Computed values

| Crystal | System | Functional | Remark | NQCC C_Q for ²H [MHz] | EFG asymmetry parameter η |
|---|---|---|---|---|---|
| amorphous gallium zinc oxide with an atomic Ga:Zn ratio of 2:1 | H atom (neighbours Ga at 1.54 Å (which has 3 O); nearest O at 2.46 and 2.59 Å) at interstitial H (charge -1; as H on metal; nearest metals Ga at 1.5 Å, Ga at 2.6 Å, Ga at 2.8 Å, Ga at 3.1 Å and Zn at 3.1 Å) | LAK on r2SCAN geometries | such values missed their lab check, which had only other elements; a learned potential made the glass; usually not the lowest form at this charge; includes a lasting rearrangement of the glass | 0.086 | 0.08 |
| amorphous indium gallium oxide with an atomic In:Ga ratio of 2:1 | H atom (neighbours Ga at 1.53 Å (which has 3 O); nearest O at 2.59 and 2.63 Å) at interstitial H (charge -1; as H on metal; nearest metals Ga at 1.5 Å, In at 2.5 Å, Ga at 2.6 Å, Ga at 3.1 Å and In at 3.4 Å) | DFT-r2SCAN | such values missed their lab check, which had only other elements; a learned potential made the glass; usually not the lowest form at this charge; includes a lasting rearrangement of the glass | 0.084 | 0.08 |
| melt-quenched amorphous InGaZnO4 (quench rate 270 K/ps) | H atom (neighbours Zn at 1.70 Å (which has 3 O), Zn at 1.73 Å (3 O), Zn at 2.21 Å (4 O); nearest O at 2.60 and 2.62 Å) at an O vacancy holding one H (charge -1; as H on metal; the missing O was bonded to 1 In, 1 Ga and 2 Zn; nearest metals Ga at 1.7 Å, Zn at 1.9 Å, In at 2.1 Å, Zn at 2.2 Å and Zn at 3.4 Å) | LAK on r2SCAN geometries | such values missed their lab check, which had only other elements; a learned potential made the glass; metals trap two of the electrons, and in HSE06 such forms are almost never as stable as charge +1 | 0.064 | 0.06 |
| amorphous In-Ga oxide (In:Ga = 1:5) | H atom (of a hydroxyl; nearest O at 0.981 and 1.86 Å; its O has Ga at 2.00 Å (which has 5 O), In at 2.23 Å (6 O), Ga at 2.26 Å (6 O)) at interstitial H (charge +1; as a hydroxyl; nearest metals Ga at 2.4 Å, Ga at 2.6 Å, Ga at 2.7 Å, In at 2.8 Å and In at 2.9 Å) | HSE06 on r2SCAN geometries | such values missed their lab check, which had only other elements; a learned potential made the glass | 0.243 | 0.04 |
| a-In–Ga–Zn–O with cation ratio In:Ga:Zn = 1:4:1 | H atom (of a hydroxyl; nearest O at 1.014 and 1.55 Å; its O has Ga at 1.85 Å (which has 4 O), Ga at 2.10 Å (5 O), In at 2.37 Å (5 O)) at interstitial H (charge -1; as a hydroxyl; nearest metals Ga at 2.2 Å, Ga at 2.7 Å, Ga at 2.7 Å, Ga at 2.8 Å and In at 3.0 Å) | DFT-r2SCAN | such values missed their lab check, which had only other elements; a learned potential made the glass; metals trap two of the electrons, and in HSE06 such forms are almost never as stable as charge +1; includes a lasting rearrangement of the glass | 0.168 | 0.08 |